Calculated properties

| Crystal | Space group | System | Method | Frequency below which heat is carried in 100 nm grains (50%) [cm-1] | Frequency below which heat is carried in 100 nm grains (90%) [cm-1] |
|---|---|---|---|---|---|
| YScS3 | Pnma | at 300 K | r2SCAN | 75 | 253 |